Calculated properties

CsFeSiO4 [F-43m] by r2SCAN+U → enthalpy of formation -2.41 eV atom⁻¹
triclinic tungsten(V) oxytrichloride (WOCl₃) [P1̄] by r2SCAN+rVV10 → enthalpy of formation -1.48 eV atom⁻¹; vs lab value: WOCl3 (phase not stated): formation enthalpy = -694.1 kJ/mol (single crystal)
hexagonal NiHf₂AsP [P6₃/mmc] by DFT-r2SCAN → enthalpy of formation -1.10 eV atom⁻¹
orthorhombic HfCuKTe₃ [Cmcm] by DFT-r2SCAN → enthalpy of formation -0.91 eV atom⁻¹